Simulation summary

gaseous GeCl2(NMe2)2, name: dichlorobis(dimethylamino)germane by binary-encounter-Bethe (BEB) theory on Hartree-Fock orbitals with an ωB97M-V threshold (remark: not checked against measurements) → total ionisation cross section σ_ion for 10 eV electrons 0.192 Å², total ionisation cross section σ_ion for 12 eV electrons 0.680 Å², total ionisation cross section σ_ion for 15 eV electrons 2.55 Å², total ionisation cross section σ_ion for 20 eV electrons 7.68 Å², total ionisation cross section σ_ion for 30 eV electrons 15.5 Å², total ionisation cross section σ_ion for 50 eV electrons 22.1 Å²
4-atom Nb cluster on the bare TiN(100) surface, lowest form found, unreacted with the surface by r2SCAN+rVV10 (remark: this method missed its lab check; a much lower form may have been missed) → binding energy per atom relative to isolated adatoms (positive = bound) 2.03 eV, energy to remove one atom from the cluster as an isolated adatom 3.68 eV, energy per atom above the bulk-metal reference 1.50 eV, E_b/n relative to isolated gas-phase atoms (positive = bound) 5.26 eV, E_2 + E_2 − E_N (adsorbed clusters, N the total number of atoms) 3.02 eV
bond-breaking step that turns adsorbed AlBrCl₂ into adsorbed AlCl₂ plus bromine adatom on Al/Sc-terminated Al₃Sc(111) by harmonic transition-state theory on optB88-vdW//rev-vdW-DF2 (remark: the same calculation in rev-vdW-DF2 missed its lab check on barriers) → log10(k_1/s⁻¹), forward step, T = 200 °C 11.6, log10(k_1/s⁻¹), forward step, T = 300 °C 11.7, log10(k_1/s⁻¹), forward step, T = 400 °C 11.9, log10(k_rev/s⁻¹) at 300 °C, per site at unit coverages 10.0, log10 of the reaction probability per gas-surface collision at 300 °C 0.0
amorphous InGaZnO4 (cooled at 270 K/ps), O atom (bonded to 4 Zn; 3.91 Å from the defect) at interstitial H (charge +1; as a hydroxyl; nearest metals Zn at 2.4 Å, In at 2.6 Å, Ga at 2.6 Å, In at 2.8 Å and In at 2.9 Å) by r²SCAN (remark: not checked against measurements; a learned potential made the glass; without the cell's charged background, about 0.2 eV higher per unit of positive charge; with the core hole its sign may differ) → initial-state O 1s core-level binding energy shift relative to the O average in the defect-free film 0.33 eV, initial-state ΔBE(O 1s) vs. the same atom without the defect 0.04 eV
RuAl (Pm-3m), interstitial F, most stable site, F next to 2 Al and 2 Ru by r²SCAN → partial charge on fluorine from Bader analysis -0.96 e, F Bader volume 8.6 Å³
gas-phase reaction Zr(N(CH3)2)4 + cyclo[NHSiH2NHSiH2] → Zr(NHSiH2NHSiH2N(CH3)2)(N(CH3)2)3, second reactant: a molecular model of a silazane ring of two Si; surface modeled: silicon nitride by ωB97M-V//ωB97X-D3(BJ) (remark: not checked against measurements; a structure keeps a stray imaginary mode) → H(TS) − ΣH(isolated starting reactants) at 298 K for step 2 of 2 on the singlet path -76.3 kJ mol⁻¹
an isolated pair of neutral P and Ti atoms, lowest electronic state found by scalar-relativistic r2SCAN → HOMO energy at 1.6 Å -4.18 eV, HOMO energy at 1.8 Å -4.36 eV, HOMO energy at 2 Å -4.49 eV
amorphous phase of In-Ga-Zn-O with 1:3:2 cation stoichiometry, Zn atom (bonded to 5 O; to 4 O without the defect; 3.07 Å from the defect) at an O vacancy holding two H (charge 0; as two H on metals; the missing O was bonded to 1 Ga and 3 Zn; nearest metals Ga at 1.8 Å, Zn at 2.0 Å, Zn at 2.2 Å, Zn at 2.2 Å and Ga at 3.0 Å) by LAK on r2SCAN geometries (remark: such values missed their lab check; a learned potential made the glass) → ⁶⁷Zn quadrupolar coupling constant C_Q -18.3 MHz